DFT results

According to rVV10, Nb10CoRh [C2/m] (-1.5% biaxial strain in the (100) plane) has a N(E) within ~0.4 eV of E_F of 0.896 states/eV per atom.
According to DFT-PBEsol, Cu2PdFe [P4mm] (+1% uniaxial strain along [100]) has a N(E) within ~0.2 eV of E_F of 0.608 states/eV per atom, a mean Fermi speed of 4.256 10⁵ m/s, an electron spin polarization in an energy window around E_F of -43.37 %, a maximum local spin moment of 2.759 μ_B, an E_strain of 0.658 meV atom⁻¹ and a longitudinal stress in uniaxial tension (+) or compression (−) of 1.511 GPa.
According to DFT-HSE06, WTl6O12 [R-3] has a computed min. direct gap of 1.372 eV.
According to DFT-PBEsol, GaIn3P2Sb2 [Cm] has a V/N of 28.2 Å³ per atom.
According to DFT-r2SCAN, PbSrS2O8 [P-3m1] (on the lattice of SrCaS2O8) (remark: without LO-TO splitting) has a highest optical phonon frequency at Γ of 1214 cm^-1.
According to rVV10, HfVI6 [C2/m] has a V/N of 37.0 Å³ per atom.
At the DFT-HSE06 level, Au5Ag [Cmmm] (+0.5% uniaxial strain along [010]) shows a V/N of 17.6 Å³ per atom.
At the DFT (LDA) level, CdMgBe2Se4 [I-4] shows an average electron effective mass of 0.20 m_0.
According to PBEsol+DMFT, 3R-molybdenum disulphide has a largest long-lived d-shell local moment in the paramagnetic state of 0.011 μ_B and a max. instantaneous d moment of 1.725 μ_B.
At the HISS level, GaFeCo2 [P4/mmm] shows a N(E) within ~0.4 eV of E_F of 0.297 states/eV per atom, an electron spin polarization in an energy window around E_F of -29.93 % and a maximum local spin moment of 3.276 μ_B.
At the MACE-MPA-0 (machine-learned potential) level, MoCu2Ni [P4/mmm] (remark: doubtful: it relaxed to a cell whose proportions differ from the given one's by over 8%) shows an enthalpy of formation of 0.38 eV/atom.
According to DFT-r2SCAN, NiCuW2 [P4/mmm] has a V/N of 13.4 Å³ per atom.